{"compound": "CsYMnBr6", "space_group": "P312", "method": "r2SCAN+U+rVV10", "net moment [μB/atom]": 0.56}